Ag<sub>2</sub>HgGeTeSe<sub>3</sub> in Cm by DFT-r2SCAN → bulk modulus 42 GPa
Hf<sub>3</sub>Nb<sub>2</sub>B<sub>6</sub> in Cmmm by DFT-r2SCAN → volume 11.5 Å³ per atom